Calculated properties

We ran r2SCAN+D3(BJ) on a (10-10)-oriented Mg6PtGa2 surface (P-62m) (thickness t = 20.1 Å) and found that its theoretical bandgap energy is 0.0 eV.

When TiNbGe (I4/mmm) is calculated with HSE06, the theoretical bandgap energy is 0.0 eV.